Simulation summary

At the r²SCAN level, LaSc3Zn4 (P4/mmm) shows a D(E) averaged from about 0.4 eV below to about 0.4 eV above EF of 0.833 states/eV per atom. At the HSE level, a (001) thin film of TiPdP (thickness ≈ 11 Å, indices referred to the ordered cell) shows a WF of 3.77 eV. At the HSE level, the (110) surface of half-Heusler ScNiSb (F-43m) (8.5 Å film) shows a theoretical min. direct gap of 0.546 eV. At the r²SCAN level, CdGaSbS (R3m) shows a lattice parameter a of 4.257 Å and a c lattice constant of 20.75 Å. According to PBEsol+DMFT, As at the N position in nickel carbodiimide (Cmcm, no. 63) (site fraction 1/16) has a long-time d-shell moment in the paramagnet (maximum over sites) of 1.729 μ_B and a maximum instantaneous local moment of a d shell of 1.813 μ_B. At the HSE level, As at the Ge position (6-fold site) in titanite-type CaGe2O5 (C2/c, no. 15) (x_As = 25%) shows a theoretical largest energy gap near the Fermi level of 2.753 eV and a theoretical occupied-unoccupied gap of 0.000 eV. According to r²SCAN, Sr at the Mg position (4-fold site) in Mg2Mo3O8 (P63mc, no. 186) (site fraction 1/4) (remark: doubtful: this method may have relaxed the cell to another structure than the given one) has a lattice parameter a of 5.801 Å, a c lattice constant of 10.57 Å, a mean distance between the dopant and its 4 nearest neighbours of 2.221 Å and a lattice volume change on a per-atom basis of 3.949 %. According to HSE, BaPbZr2O6 (R3, no. 146) has a formation enthalpy of -2.97 eV per atom. According to GGA-PBEsol, neutral interstitial Cu in LaAuO3 (P21/m, no. 11) (30-atom host supercell, chemical potentials taken from the elemental phases) has an energy of formation of 2.02 eV. At the r²SCAN level, the (110) surface plane of Fe2CoPd3 (P4/mmm, no. 123) (11.2 Å thick film) shows a WF of 4.61 eV. According to HSE, the (010) surface of Ag2GeS3 (Cc) (6.0 Å film) has an ionization energy of 6.40 eV. According to HISS, the (11-20) surface plane of BaMgBiH (P3m1, no. 156) (7.2 Å thick film) has a theoretical min. direct gap of 2.073 eV. According to r²SCAN, V substituting for Zr in rock-salt ZrN (Fm-3m) (3.7% V) has a lattice parameter a of 4.575 Å, a mean distance between the dopant and its 6 nearest neighbours of 2.263 Å and a lattice volume change on a per-atom basis of -0.873 %. At the r²SCAN level, Cd3HgS2Te2 (R3m) shows a lattice parameter a of 4.399 Å and a c lattice constant of 43.23 Å. At the HSE level, a sheet of SnGeO3 (P21/c) (1 layer) shows a CBM effective mass of 0.66 m_e. At the HSE level, the (010) surface plane of Fr2Zn2Te3 (C2/m, no. 12) (8.9 Å thick film) shows an average nearest-neighbour interatomic distance of 2.955 Å, a z_max − z_min of the slab's atomic positions of 8.211 Å and a shortest interatomic contact of 2.594 Å. According to MGGAC, Hf4SSe4Te3 (P1) has a D(E) averaged from about 0.4 eV below to about 0.4 eV above EF of 0.145 states/eV per atom. According to r2SCAN+D3(BJ), the (110) surface of Sc4PdIn3 (P4/mmm) (4.6 Å film) (remark: doubtful: it includes the strain energy of another functional's geometry) has a specific surface energy of 1.31 J/m^2. According to HSE06+D3(BJ), a neutral vacant Te site (site 5 of 6) in TaTe3 (P21/m, no. 11) (tantalum-rich, 32 atoms/cell) (remark: doubtful: it includes the strain energy of another functional's geometry) has an energy of formation of 2.55 eV. At the MACE-MPA-0 (machine-learned potential) level, ordered Zr0.5Ti1.5Ta3Si4 (P1, no. 1) shows a bulk modulus K of 190 GPa. At the optB88-vdW level, a neutral P vacancy (next to 1 Al and 3 In) in In2AlP3 (C222) (24-atom cell) (remark: doubtful) shows a net spin magnetization integrated over the cell of 0.357 μ_B and a largest local spin magnetic moment μ_spin of 0.082 μ_B. At the r²SCAN level, S at the F position (site 4 of 4) in Sr4Zn3F14 (P-62m, no. 189) (site fraction 1/28) shows a net spin magnetization integrated over the cell of 1 μ_B and a largest local spin magnetic moment μ_spin of 0.592 μ_B. According to HSE, the (100) surface plane of silver aluminium sulfide (Pna21, no. 33) (6.6 Å thick film) has a specific surface energy of 0.26 J/m^2. At the PET-OMAD-S (machine-learned potential) level, Bi at the Mo position in molybdenum mononitride (P3m1, no. 156) (site fraction 1/18) shows a substitution energy of 4.71 eV.